First-principles data

Within DFT-HSE06, tetragonal Sc25Cd2N27 [I4/mmm, tetragonal] (middle pair) is found to have a DOS within ~0.4 eV of EF of 0.145 states/eV per atom.
Ni substituting for Rh (site 2 of 2) in Rh3In [I4/mmm] (3.7% Ni) was studied in DFT-r2SCAN, where its DOS within ~0.4 eV of EF equals 0.991 states/eV per atom.
The point defect V(Lu) (q = 0) in trigonal LuRhSn [P31m, trigonal] (27-atom cell) was studied in optB88-vdW, where its DOS within ~0.4 eV of EF equals 0.573 states/eV per atom.
Bi substituting for Pd in Pd3In [Pm-3m] (1 in 24) was studied in DFT-r2SCAN, where its DOS within ~0.4 eV of EF equals 0.436 states/eV per atom.
hexagonal ScAgAl [P-62c, hexagonal] was studied in DFT-PBEsol, where its DOS within ~0.4 eV of EF equals 0.503 states/eV per atom.
Within HISS, tetragonal AgBi2SbTe4 [I4/mmm, tetragonal] is found to have a DOS within ~0.4 eV of EF of 0.371 states/eV per atom.
Within DFT (LDA), Mg substituting for Ni in NiSi2 [Fm-3m] (1 in 16) (remark: doubtful) is found to have a DOS within ~0.4 eV of EF of 0.328 states/eV per atom.
BaLa3In2 [Pmc21] was studied in WC, where its DOS within ~0.4 eV of EF equals 1.133 states/eV per atom.
Within MS-B86bl, the point defect Cu(Ga) (q = 0) in rhombohedral Sc4Pd2CuGa [R-3m, rhombohedral] (32-atom cell) is found to have a DOS within ~0.4 eV of EF of 0.615 states/eV per atom.
trigonal Sc9Al3O2 [P-3m1, trigonal] was studied in HISS, where its DOS within ~0.4 eV of EF equals 0.730 states/eV per atom.
The point defect Cd(Au) (next to 10 Au and 2 Sc) in hexagonal ScAu5 [P-62m, hexagonal] (1 in 30) was studied in DFT (LDA), where its DOS within ~0.4 eV of EF equals 0.504 states/eV per atom.
The point defect Bi(Si) in gamma-Nb5Si3 (16.7% Bi) was studied in r²SCAN-L (remark: doubtful: the average over energy may be far from the value at the Fermi level itself, and can even change the other way), where its DOS within ~0.4 eV of EF equals 0.578 states/eV per atom.
The point defect Ne(i) (q = 0) in hexagonal Hf3Ti2In3 [P63/mcm, hexagonal] (32-atom cell) was studied in DFT-r2SCAN, where its DOS within ~0.4 eV of EF equals 0.947 states/eV per atom.
Within rev-vdW-DF2, the point defect V(Sn) (q = 0) in monoclinic Sr3Au2Sn2 [C2/m, monoclinic] (28-atom cell) is found to have a DOS within ~0.4 eV of EF of 0.534 states/eV per atom.
Pt5AuZn2 [Pbam] was studied in DFT-r2SCAN, where its DOS within ~0.4 eV of EF equals 0.714 states/eV per atom.
The point defect Ta(Y) (13-fold site) in orthorhombic Y6Co2Zn [Immm, orthorhombic] (1 in 24) was studied in DFT-r2SCAN, where its DOS within ~0.4 eV of EF equals 0.939 states/eV per atom.
tetragonal BaMgPt2In [I-4m2, tetragonal] was studied in SCAN, where its DOS within ~0.4 eV of EF equals 0.455 states/eV per atom.
Within r²SCAN+SOC, the point defect Hf(Mo) in A15 Mo3Ge (1 in 24) is found to have a DOS within ~0.4 eV of EF of 0.472 states/eV per atom.
Within DFT-PBEsol, orthorhombic LaRhGe2 [Cmcm, orthorhombic] is found to have a DOS within ~0.4 eV of EF of 0.529 states/eV per atom.
La2FePdO6 [R-3] was studied in r²SCAN+rVV10 (remark: not the ground state), where its DOS within ~0.4 eV of EF equals 0.179 states/eV per atom, its near-EF spin polarization equals -96.44 % and its maximum local spin moment equals 3.707 μ_B.
Within DFT-PBEsol, a neutral He interstitial in NiB [Cmcm] (24-atom cell) is found to have a DOS within ~0.4 eV of EF of 0.308 states/eV per atom.
monoclinic Sn2Si4C3Ge3 [Pm, monoclinic] was studied in DFT-PBEsol (remark: doubtful), where its DOS within ~0.4 eV of EF equals 0.268 states/eV per atom.
The point defect In(Ag) in tetragonal CaAg2Zn2 [I4/mmm, tetragonal] (1 in 10) was studied in DFT-PBEsol, where its DOS within ~0.4 eV of EF equals 0.434 states/eV per atom.
Within DFT-r2SCAN, trigonal HfZrO [P3m1, trigonal] is found to have a DOS within ~0.4 eV of EF of 0.256 states/eV per atom.